Computed values

Within r2SCAN, ScAlN2 in C2/m is found to have a formation energy of -1.70 eV/atom.
Within LDA, tetragonal Bi3O4I in P4/mmm is found to have an elastic Debye temperature of 258.1 K.
Within PBEsol, hexagonal CuCNSe in P63mc is found to have an elastic Debye temperature of 252.6 K.
Within HSE12s, AuBiF4 in I41/amd is found to have an elastic constant C44 of 19.87 GPa.